Calculated properties

- SnSe(100) [Pnma]/orthorhombic Ag₂BaSnSe₄(010) stack: r2SCAN+rVV10 work of interfacial separation 0.227 J/m2, smallest cross-interface atomic separation 3.32 Å, interface dipole potential step ΔV -0.0744 eV
- Pm-3m FeCo(110) on C2/m Y2Si2O7(110): r2SCAN+rVV10 (remark: this method failed a lab check: work of separation) work of interfacial separation 1.13 J/m2
- interface between Rh(001) and HfO₂(210) (polar orthorhombic hafnia structure): r2SCAN+rVV10 (remark: this method failed a lab check: a work of adhesion's change between two substrates) work of separation (WoS) 1.78 J/m2, work of adhesion (lesser of the work of separation and twice the metal surface energy) 1.78 J/m2, angle of contact 115 deg
- Fm-3m PbS(100) on Fd-3m ZnRh2O4(100): r2SCAN+rVV10 work of interfacial separation 1.22 J/m2, smallest cross-interface atomic separation 2.25 Å, interface dipole potential step ΔV -0.612 eV